[DFT-r2SCAN] Ir3Si4 (Pnma), dilute Sb solute (remark: it replaces Si; with a chemical potential of -0.45 eV for the replaced atom): impurity solution energy relative to its pure element = 1.18 eV
[DFT-HSE06] CsSi(P2O7)F (#4), vacancy on the fluorine sublattice: trap level Et − Ev (1+/0) = 5.02 eV, trap depth Ec − Et (1+/0) = 2.25 eV, trap level Et − Ev (0/1−) = 5.53 eV, trap depth Ec − Et (0/1−) = 1.74 eV